DFT results

Compound  Symmetry  Case  Functional  Remark  ¹⁷O isotropic hyperfine coupling constant [MHz]  Anisotropic ¹⁷O hyperfine coupling constant b (A∥ = a + 2b) [MHz]  Quadrupolar coupling constant χ of oxygen-17 [MHz]  Site spin magnetisation (Voronoi-cell integration) [electrons]
corundum (Al2O3)  -  Hf_Al-Zr_Al complex, charge -1, spin 1/2, about C1 symmetry, nucleus: O with 3 Al at 1.83 to 2.12 Å and 1 Hf at 2.12 Å, 3.29 Å from the atom with the most spin  DD-PBE0 on HSE06 geometries  -  -5.73  -4.06  2.73  0.048
polar orthorhombic HfO2  Pca21  N_O-Ti_Hf complex, charge 0, spin 1/2, on the O site with 3 Hf at a mean 2.10 Å, about C1 symmetry, nucleus: O with 2 Hf at 2.04 to 2.14 Å and 1 Ti at 2.07 Å, 2.61 Å from the atom with the most spin  PBEsol on HSE06 geometries  this charge is never the stable one; the electron may be partly the host's own  -7.00  -8.82  1.32  0.055